Calculated properties

At the r²SCAN+rVV10 on rev-vdW-DF2 geometries level, an ordered monolayer of the amine C8H19N (R-NH2 → RNH2*, R = octyl) on clean rutile SnO2(110) (remark: not checked against measurements; sensitive to the slab's thickness; a small difference, which magnifies errors) shows a reaction energy per added molecule (on going from 2.33 to 3.11 per nm², negative if favourable) of -1.9 eV.
According to optB88-vdW on rev-vdW-DF2 geometries, an ordered monolayer of the alcohol C18H38O (R-OH → RO* + ½ H2, R = octadecyl) on pristine Pt(111) (remark: not checked against measurements; a small difference, which magnifies errors) has a reaction energy per added molecule (on going from 3.75 to 4.28 per nm², negative if favourable) of -1.1 eV and a reaction energy per added molecule (on going from 4.28 to 5.00 per nm², negative if favourable) of -1.4 eV.
At the BEEF-vdW on rev-vdW-DF2 geometries level, an ordered monolayer of the phosphonic acid C6H6F9O3P (R-PO(OH)2 → RPO3H* + H*, R = 1H,1H,2H,2H-perfluorohexyl, H* on a surface anion) on bare GaN(10-10) (remark: not checked against measurements; a small difference, which magnifies errors; at one density or more, protons moved, so the layer isn't quite the equation's product) shows a reaction energy per added molecule (on going from 2.03 to 2.43 per nm², negative if favourable) of -4.6 eV and a reaction energy per added molecule (on going from 2.43 to 3.04 per nm², negative if favourable) of -5.9 eV.
At the BEEF-vdW on rev-vdW-DF2 geometries level, an ordered monolayer of the alcohol C4H10O (R-OH → RO* + H*, R = butyl, H* on a surface anion) on bare monoclinic ZrO2(001) substrate (remark: not checked against measurements; the surface may rebuild to a lower form; a small difference, which magnifies errors) shows a reaction energy per added molecule (on going from 2.48 to 3.73 per nm², negative if favourable) of -1.2 eV.
At the rev-vdW-DF2 level, an ordered monolayer of the carboxylic acid C12H25NO2 (R-COOH → RCOO* + ½ H2, R = 11-aminoundecyl) on bare Ta(110) (remark: not checked against measurements; a small difference, which magnifies errors; at one density or more, a carboxylate has bent over, and binds through its carbon too) shows a reaction energy per added molecule (on going from 3.72 to 4.35 per nm², negative if favourable) of -3.1 eV and a reaction energy per added molecule (on going from 4.35 to 5.21 per nm², negative if favourable) of -3.3 eV.
According to rev-vdW-DF2, an ordered monolayer of the carboxylic acid C8H8O2 (R-COOH → RCOO* + ½ H2, R = benzyl) on pristine Ag(111) (remark: not checked against measurements; a small difference, which magnifies errors) has a reaction energy per added molecule (on going from 3.47 to 3.97 per nm², negative if favourable) of -0.3 eV and a reaction energy per added molecule (on going from 3.97 to 4.63 per nm², negative if favourable) of -0.6 eV.
At the BEEF-vdW on rev-vdW-DF2 geometries level, an ordered monolayer of the thiol C11H25NS (R-SH → RS* + H*, R = 11-aminoundecyl, H* on a surface anion) on bare monoclinic WO3(001) substrate (remark: not checked against measurements; a small difference, which magnifies errors; at one density or more, protons moved, so the layer isn't quite the equation's product) shows a reaction energy per added molecule (on going from 1.84 to 3.69 per nm², negative if favourable) of -1.3 eV.
At the r²SCAN+rVV10 on rev-vdW-DF2 geometries level, an ordered monolayer of the carboxylic acid C13H26O2 (R-COOH → RCOO* + H*, R = dodecyl, H* on a surface anion) on bare tetragonal SrTiO3(001), TiO2-ended (remark: not checked against measurements; a small difference, which magnifies errors) shows a reaction energy per added molecule (on going from 3.30 to 4.95 per nm², negative if favourable) of -2.0 eV.
At the BEEF-vdW on rev-vdW-DF2 geometries level, an ordered monolayer of the thiol C6H5F9S (R-SH → RS* + ½ H2, R = 1H,1H,2H,2H-perfluorohexyl) on pristine Rh(111) (remark: not checked against measurements; a small difference, which magnifies errors) shows a reaction energy per added molecule (on going from 2.30 to 2.68 per nm², negative if favourable) of -2.8 eV and a reaction energy per added molecule (on going from 2.68 to 3.22 per nm², negative if favourable) of -2.1 eV.
At the r²SCAN+rVV10 on rev-vdW-DF2 geometries level, an ordered monolayer of the amine C8H19N (R-NH2 → RNH2*, R = octyl) on pristine Au(111) (remark: not checked against measurements; without the herringbone reconstruction; a small difference, which magnifies errors; at one density or more, not every molecule is bonded to the surface) shows a reaction energy per added molecule (on going from 3.92 to 4.58 per nm², negative if favourable) of -0.3 eV and a reaction energy per added molecule (on going from 4.58 to 5.49 per nm², negative if favourable) of -1.9 eV.
According to BEEF-vdW on rev-vdW-DF2 geometries, an ordered monolayer of the carboxylic acid C7HF5O2 (R-COOH → RCOO* + ½ H2, R = pentafluorophenyl) on bare Cu(100) (remark: not checked against measurements; a small difference, which magnifies errors) has a reaction energy per added molecule (on going from 2.63 to 3.16 per nm², negative if favourable) of -1.2 eV and a reaction energy per added molecule (on going from 3.16 to 3.94 per nm², negative if favourable) of -1.5 eV.
At the r²SCAN+rVV10 on rev-vdW-DF2 geometries level, an ordered monolayer of the sulfonic acid C6H6O3S (R-SO3H → RSO3* + H*, R = phenyl, H* on a surface anion) on uncoated RuO2(110) substrate (remark: not checked against measurements; r2SCAN+rVV10's magnetism here may be an artefact; a small difference, which magnifies errors; at one density or more, without spin, though the layer may be magnetic) shows a reaction energy per added molecule (on going from 2.55 to 3.40 per nm², negative if favourable) of -1.5 eV.
At the optB88-vdW on rev-vdW-DF2 geometries level, an ordered monolayer of the carboxylic acid C3H6O2 (R-COOH → RCOO* + H*, R = ethyl, H* on a surface anion) on bare AlN(10-10) (remark: not checked against measurements; a small difference, which magnifies errors) shows a reaction energy per added molecule (on going from 2.59 to 3.24 per nm², negative if favourable) of -4.9 eV and a reaction energy per added molecule (on going from 3.24 to 4.32 per nm², negative if favourable) of -2.8 eV.
At the r²SCAN+rVV10 on rev-vdW-DF2 geometries level, an ordered monolayer of the carboxylic acid C7H6O2 (R-COOH → RCOO* + H*, R = phenyl, H* on a surface anion) on bare α-Al2O3(1-102) (remark: not checked against measurements; a small difference, which magnifies errors) shows a reaction energy per added molecule (on going from 2.74 to 4.11 per nm², negative if favourable) of -3.9 eV.
At the rev-vdW-DF2 level, an ordered monolayer of the phosphonic acid C12H27O3P (R-PO(OH)2 → RPO3H* + ½ H2, R = dodecyl) on pristine Co(0001) (remark: not checked against measurements; a small difference, which magnifies errors) shows a reaction energy per added molecule (on going from 3.81 to 4.76 per nm², negative if favourable) of -3.0 eV.
According to r²SCAN+rVV10 on rev-vdW-DF2 geometries, an ordered monolayer of the carboxylic acid C3H6O2 (R-COOH → RCOO* + ½ H2, R = ethyl) on bare RuAl(110) (remark: not checked against measurements; r2SCAN+rVV10's magnetism here may be an artefact; a small difference, which magnifies errors) has a reaction energy per added molecule (on going from 3.19 to 3.99 per nm², negative if favourable) of -1.4 eV and a reaction energy per added molecule (on going from 3.99 to 5.32 per nm², negative if favourable) of -1.7 eV.